crystal  system  theory  remark  result
Si vacancy near the interface of SiO2 on 4H-SiC(11-20)  distance to interface 2: 6.8 Å, within 4H-SiC, site coordination: 4 C  HSE06  one site in one model  spin-only total magnetic moment of the supercell, charge state -3 1 Bohr magnetons; shortest C-C distance across the vacancy in charge state -3 3.35 angstrom; peak single-atom spin from Hirshfeld population analysis, on C, in the -3 charge state 0.56 Bohr magnetons
oxygen-vacancy–nitrogen complex near the interface of an amorphous SiO2 film on amorphous InGaZnO4  within non-crystalline InGaZnO4, 6.4 Å from interface no. 1  HSE06  one site in one model  spin-only total magnetic moment of the supercell, charge state +3 0.00 Bohr magnetons; closest-neighbor bond length of the N atom, to O, charge state +3 1.399 angstrom; partial charge of the nitrogen atom from intrinsic atomic orbitals, charge state +3 -0.23 e
a Si vacancy near the interface of SiO2 on Si(001) (model 3)  2.0 Å into the Si from interface 2, at a site bonded to 4 Si  HSE06  one site in one model; the defect moves or rebonds away from this site  spin-only total magnetic moment of the supercell, charge state -1 1 Bohr magnetons; shortest Si-Si distance across the vacancy in charge state -1 2.39 angstrom; peak single-atom spin from Hirshfeld population analysis, on Si, in the -1 charge state 0.50 Bohr magnetons
near-interface oxygen vacancy in a-HfO2/a-InGaZn4O7  5.1 Å from interface 2 in a-InGaZn4O7, coordinated by 2 Ga and 2 Zn  HSE06  one site in one model; the defect moves or rebonds away from this site  spin-only total magnetic moment of the supercell, charge state +1 1 Bohr magnetons; minimum Ga-Zn distance across the vacancy (q = +1) 2.72 angstrom; peak single-atom spin from Hirshfeld population analysis, on Ga, in the +1 charge state 0.24 Bohr magnetons